Simulation summary

Formula & Symmetry & Case & Functional & Ionisation energy [eV] \\
\hline
MgHgSe2 & Pmn21 & (010) surface & r2SCAN meta-GGA & 6.01 \\
RbFe2Te3 & Cmcm & (010) facet & r2SCAN meta-GGA & 4.59 \\
Bi2SeS2 & Pnma & (100) surface & r2SCAN+D4 & 5.70 \\
magnesium zirconium trioxide & R-3 & (0001) facet & r2SCAN meta-GGA & 6.12 \\